First-principles data

Compound  Symmetry  Case  Theory  Remark  Formation enthalpy [eV/atom]  observed
Ta2NbGe4Si2  C222  -  GGA-PBE  -  -0.33  -
Si2C  Pm  -  PET-MAD-S 1.6 (machine-learned potential)  -  0.52  -
NiPdPt2Co4O8  C2/m  -  GGA-PBEsol  doubtful: it includes the strain energy of another functional's geometry  -0.91  -
Pt2LiAg3H4  C2  -  PET-OMat-S (machine-learned potential)  -  -0.06  -
ordered Li2S0.5Se0.5  R-3m  -  DFT-LDA  doubtful: it includes the strain energy of another functional's geometry  -1.37  -
AlInB6N4P4  Pm  -  revTPSS  doubtful: it includes the strain energy of another functional's geometry  -0.06  -
SnO2  P3221  -  GGA-PBEsol  doubtful: it includes the strain energy of another functional's geometry  -1.36  SnO2 (tetragonal, P42/mnm): formation enthalpy -580.7 kJ/mol (298 K)
In2GaSb3Te9  -  sheet  DFT-LDA  -  -0.12  -